Simulation summary

GGA-PBEsol gives Ru at the Σ5 (001) twist grain boundary in fcc Rh (one solute atom per 0.72 nm²) (remark: only its sign in r2SCAN was checked against measurements) a Rice-Wang change in the work of separation per solute atom (negative if embrittling) (solute at its most stable site on either fracture surface) of -0.04 eV.

r²SCAN predicts that interstitial O at the coincidence interface of NiAl(110) with bcc Ta(110) (one solute atom per 0.70 nm², matched at 2:3 surface cells, rotated by 0°, Ta strained by 0.1% and 0.1%) (remark: this method missed its lab check; an idealized interface, with no sites tried inside the Ta; the conductor would break within itself first) has a Rice-Wang change in the work of separation per solute atom (negative if embrittling) (solute on the Ta fracture surface) of -0.92 eV and a change in the work of separation per area (solute on the Ta fracture surface) of -0.21 J/m².

RPBE predicts that S substituting for W at the (112)[1-10] symmetric tilt grain boundary in C11b WSi2 (one solute atom per 0.82 nm²) (remark: not checked against measurements) has a Rice-Wang change in the work of separation per solute atom (negative if embrittling) (solute at its most stable site on either fracture surface) of -2.93 eV.

RPBE gives interstitial F at the Σ5 (210)[001] symmetric tilt grain boundary in NiAl with the CsCl structure (one solute atom per 0.73 nm²) (remark: not checked against measurements) a Rice-Wang change in the work of separation per solute atom (negative if embrittling) (solute left where the cleavage finds it) of -2.65 eV.

GGA-PBEsol gives substitutional P on Ni sites at the NiAl(110)/3C-SiC(111) interface (Si-terminated SiC) (one solute atom per 1.16 nm², matched at 10:14 surface cells, rotated by 10.9°, SiC strained by 1.4% and -0.6%) (remark: the same calculation in r2SCAN missed its lab check; an idealized interface, with no sites tried inside the SiC) a Rice-Wang change in the work of separation per solute atom (negative if embrittling) (solute on the NiAl fracture surface) of -0.48 eV.

rev-vdW-DF2 gives interstitial H at the coincidence interface of Pnma NiSi(010) with two sheets of graphene (one solute atom per 1.13 nm², matched at 4:21 surface cells, rotated by 12.6°, graphene strained by 2.4% and 1%) (remark: the same calculation in r2SCAN missed its lab check; an idealized interface, with no sites tried inside the graphene) a Rice-Wang change in the work of separation per solute atom (negative if embrittling) (solute on the graphene fracture surface) of 1.84 eV.

RPBE predicts that P at the Σ3 (111)[1-10] symmetric tilt grain boundary in bcc W (one solute atom per 0.70 nm²) (remark: only its sign in r2SCAN was checked against measurements) has a Rice-Wang change in the work of separation per solute atom (negative if embrittling) (solute at its most stable site on either fracture surface) of -0.90 eV.

RPBE gives C replacing Si at the coincidence-lattice interface between Ru(0001) and Si-terminated CoSi₂(111) (one solute atom per 0.86 nm², matched at 7:13 surface cells, rotated by 5.2°, Ru strained by 2% and 2%) (remark: the same calculation in r2SCAN missed its lab check; an idealized interface, with no sites tried inside the Ru; the conductor would break within itself first) a Rice-Wang change in the work of separation per solute atom (negative if embrittling) (solute on the CoSi2 fracture surface) of 0.34 eV.

r²SCAN predicts that Zr segregated at the Σ5 (310)[001] symmetric tilt grain boundary in bcc Mo (one solute atom per 0.78 nm²) (remark: only its sign was checked against measurements) has a Rice-Wang change in the work of separation per solute atom (negative if embrittling) (solute at its most stable site on either fracture surface) of -0.85 eV and a change in the work of separation per area (solute at its most stable site on either fracture surface) of -0.17 J/m².

RPBE gives Sc at the Al(111)/TiN(111) coincidence interface with Ti-terminated TiN (one solute atom per 0.90 nm², matched at 13:12 surface cells, rotated by 16.1°, TiN strained by -1.7% and -1.7%) (remark: the same calculation in r2SCAN missed its lab check; an idealized interface, with no sites tried inside the TiN; the fracture surfaces are metastable; the conductor would break within itself first) a Rice-Wang change in the work of separation per solute atom (negative if embrittling) (solute on the Al fracture surface) of -0.33 eV.

GGA-PBEsol predicts that interfacial In at coincident Mo(001)/TiN(001) (one solute atom per 0.79 nm², matched at 8:9 surface cells, rotated by 45°, TiN strained by -0.7% and -0.7%) (remark: the same calculation in r2SCAN missed its lab check; an idealized interface, with no sites tried inside the TiN) has a Rice-Wang change in the work of separation per solute atom (negative if embrittling) (solute on the Mo fracture surface) of -1.35 eV.

RPBE gives substitutional Cl on Co sites at the CoAl(110)/3C-SiC(111) interface (Si-terminated SiC) (one solute atom per 0.90 nm², matched at 8:11 surface cells, rotated by 12.4°, SiC strained by 3.1% and -3.3%) (remark: the same calculation in r2SCAN missed its lab check; an idealized interface, with no sites tried inside the SiC; the host has moments that may be an artifact; the interface was relaxed in a higher electronic state; includes a transfer of charge that parted faces wouldn't have) a Rice-Wang change in the work of separation per solute atom (negative if embrittling) (solute on the SiC fracture surface) of -3.56 eV.